Crystal; System; Method; Remark; Result
bare Ge(100) in the p(2×2) buckled-dimer reconstruction; "surface Ge atom (bonded to 3 Ge, and to N of the adsorbate; 0.4 Å below the adsorbate-free surface's top heavy atom) beside the adsorbed product of the step SiH2(NEt2)2 → SiH2(NEt2)* + NEt2*, coverage = 0.78/nm2"; r²SCAN on r²SCAN+rVV10 geometries; the product may have lower forms; "Bader effective charge of germanium in the ground state 0.56 e; atoms-in-molecules (AIM) charge on Ge with the core vacancy present and its charge counted 0.32 e"
argutite (GeO₂); Co substituting for Ge (Co(Ge)), charge -1, atom: Ge with 6 O at 1.85 to 1.92 Å, 2.8 Å from the defect; r²SCAN; -; "ground-state partial charge on germanium from Bader analysis 2.58 e; Bader charge difference Δq of Ge (defective minus pristine crystal) 0.00 e"